Q: What does r2SCAN meta-GGA give for Al3 C4 Hf2 in No. 194?
A: The particle elongation (Gibbs–Wulff construction) is 1, the Wulff shape flatness is 1.208, the Wulff-shape surface energy Σγ_hkl A_hkl/ΣA_hkl is 2.10 J m⁻² and the energy of formation for a particle 5 nanometres in size is -0.409 eV/atom.

Task: estimate the r2SCAN meta-GGA result for Co1 Cu2 Sc8 in No. 12.
Answer: particle elongation (Gibbs–Wulff construction) 1.02, Wulff shape flatness 1.04, percentage of total facet area from the dominant form in the equilibrium morphology 18 %, Wulff-shape surface energy Σγ_hkl A_hkl/ΣA_hkl 1.42 J m⁻², energy of formation for a particle 5 nanometres in size 0.059 eV/atom and sphericity (Wulff construction) 0.95